Computed values

Q: What does PET-OMAD-S (machine-learned potential) give for In4PN3 in P-43m?
A: The incompressibility is 107 GPa.

Task: estimate the MACE-MPA-0 (machine-learned potential) result for ZrNb2MoN4 in P2/m.
Answer: incompressibility 333 GPa

Q: What does LDA give for Li2Se in Fm-3m?
A: The incompressibility is 39 GPa.

Q: What does PBEsol give for ordered Sn0.5Si0.5O2 in I-4m2?
A: The incompressibility is 188 GPa.

Q: What does PET-OMAD-S+D3(BJ) (machine-learned potential) give for ordered Ga0.2Al0.8Sb in I-4?
A: The incompressibility is 56 GPa.

Q: What does MACE-MPA-0 (machine-learned potential) give for Al2B3N2P3 in Cm?
A: The incompressibility is 87 GPa.

Task: estimate the PET-OMat-S (machine-learned potential) result for Ni4GeS8 in F-43m.
Answer: incompressibility 59 GPa

Task: estimate the PBE result for Mg2HfSiO6 in R3 (keeping the Mg2TiSiO6 lattice).
Answer: incompressibility 191 GPa

Q: What does PET-OMat-S (machine-learned potential) give for Zn3S2Se in I-4m2?
A: The incompressibility is 64 GPa.

Task: estimate the PBEsol result for Ni2ZnTi in Fm-3m.
Answer: incompressibility 180 GPa

Task: estimate the PBE+D3(BJ) result for ZrTe2 (zirconium ditelluride) in P-3m1 (at p = 3 GPa).
Answer: incompressibility 53 GPa

Q: What does MACE-MPA-0 (machine-learned potential) give for NbMo3 in P2/m?
A: The incompressibility is 294 GPa.

Task: estimate the MACE-MPA-0 (machine-learned potential) result for chalcopyrite AGSe.
Answer: incompressibility 46 GPa
When AgGaSe2 (I-42d) is measured, the bulk modulus is 65 GPa (chalcopyrite).

Task: estimate the PET-OMAD-S (machine-learned potential) result for ordered SrCl0.4Br1.6 in P4/n.
Answer: incompressibility 29 GPa

Task: estimate the PBE result for wurtzite aluminum antimonide.
Answer: incompressibility 49 GPa
Experimentally, AlSb (zincblende, F-43m) has a bulk modulus of 58.2 GPa.

Q: What does PET-MAD-S 1.6 (machine-learned potential) give for Cs5RbI6 in P2/m?
A: The incompressibility is 12 GPa.

Task: estimate the PET-OMat-S (machine-learned potential) result for In2Ga2SbAs3 in Pm.
Answer: incompressibility 49 GPa

Q: What does SevenNet-l3i5 (machine-learned potential) give for ordered Mg0.25Zn0.75Se in P3m1?
A: The incompressibility is 52 GPa.

Q: What does LDA give for sulvanite-type copper niobium sulfide?
A: The incompressibility is 51 GPa.

Q: What does PBEsol give for HgZn5STe5 in P3m1?
A: The incompressibility is 50 GPa.

Task: estimate the MEAM (force field) result for MnFeCo3Ni3 in P-4m2.
Answer: incompressibility 189 GPa

Q: What does PET-OMat-S (machine-learned potential) give for PbSi3C2Ge2 in Pm?
A: The incompressibility is 66 GPa.

Q: What does vdW-DF-C09 give for SiO2 in I41/amd?
A: The incompressibility is 228 GPa.
Measurements on SiO2 (phase not stated) find a bulk modulus of 38 GPa (silica).

Q: What does MACE-MPA-0 (machine-learned potential) give for Cd2Bi2O7 in Fd-3m?
A: The incompressibility is 103 GPa.